O vacancy with 2 added F atoms near the amorphous Al₂O₃/amorphous SiO₂ interface, 1.2 Å deep in a-Al₂O₃, measured from interface 1
functional: HSE06
remark: one site in one model; shallow levels aren't counted; includes a wider rearrangement of the stack
stable charge state across the a-Al₂O₃ band gap: 0.00 e